When C₂H₆ on an otherwise clean Ru(0001) surface (molecular adsorption, coverage 0.99 nm⁻²) is calculated with r²SCAN+rVV10, the shortest H_ads–Ru_surf bond distance is 2.21 Å, the largest change in C–H bond distance upon adsorption is 0.022 Å and the largest Δd(C-C) on adsorption is -0.008 Å.